{"formula": "Cs2YbBrCl3", "sg": "I4mm", "xc": "r2SCAN", "r2SCAN gap without the coupling [eV]": 0.90}
{"formula": "La2Rh3PtSi4", "sg": "P-4m2", "xc": "r2SCAN", "absorption of a small sphere in water (400 to 700 nm) [μm²/μm³]": 20, "absorption of a small sphere in water (700 to 1350 nm) [μm²/μm³]": 6.2}
{"formula": "LaAgI4", "sg": "C2/m", "xc": "r²SCAN+rVV10", "energy of formation [eV/atom]": -1.20}
{"formula": "RhCoTlSe3", "sg": "P2_1/m", "xc": "r2SCAN", "mean Bader basin volume (Tl) [Å³]": 30.3, "mean Bader basin volume (Co) [Å³]": 12.2, "mean Bader basin volume (Rh) [Å³]": 15.4, "mean Bader basin volume (Se) [Å³]": 26.0}